formula	space group	system	theory	remark	result
Hf4NiPd7Sn4	P-43m	-	LDA	doubtful: it includes the strain energy of another functional's geometry	formation energy per atom -0.70 eV/atom
ordered SrCuSi0.5Ge1.5	#38	-	OFR2	-	calculated band-gap energy 0.00 eV
Hg4Cd2S3Se3	#8	-	Stillinger-Weber (force field)	-	volume per atom 26.5 Å³/atom
In2V3TiC2	#156	-	SevenNet-0 (machine-learned potential)	without LO-TO splitting	maximum zone-center phonon frequency (no LO-TO splitting) 528 cm-1
Co7W	#225	-	r2SCAN	-	DOS within ~0.2 eV of EF 0.901 states/eV per atom; spin polarization near the Fermi level -52.94 %; maximum spin magnetic moment on a single atom 2.128 Bohr magnetons
FeSi5	I4/mcm	-3% biaxial strain in the (001) plane, other dimensions held	PBEsol	-	DOS within ~0.4 eV of EF 0.471 states/eV per atom; energy difference ΔE with respect to the unstrained lattice 28.09 meV/atom; average of the two in-plane principal stresses (tension taken as positive) -12.57 GPa
CuRhSc2	#225	-	r2SCAN	-	DOS within ~0.2 eV of EF 0.616 states/eV per atom; average Fermi velocity 5.651 10⁵ m/s; shear modulus (VRH average) 43.20 GPa; E_VRH 115.8 GPa; elastic constant C11 169.3 GPa; elastic constant C12 96.32 GPa
ordered Al0.5In0.5Cl3	#15	-	MACE-MPA-0+D3(BJ) (machine-learned potential)	-	formation energy per atom -1.54 eV/atom